Crystal; Space group; Case; Functional; Remark; Integrated spin magnetization in the atom's Voronoi volume [electrons]
diamond cubic Si; Fd-3m; B on Si's site next to interstitial Si, charge 0, spin 1/2, about Cs symmetry, nucleus: Si with 4 Si at 2.32 to 2.38 Å, 4.58 Å from the atom with the most spin; r²SCAN on HSE06 geometries; this charge is never the stable one; 0.031
4H-SiC; -; (Va(Si) + O(C)) complex, 4H polytype, charge 0, spin 1, on the hexagonal site of C and the quasi-cubic site of Si, about Cs symmetry, nucleus: Si with 4 C at 1.82 to 1.92 Å, 3.67 Å from the atom with the most spin; DD-PBE0 on HSE06 geometries; -; 0.002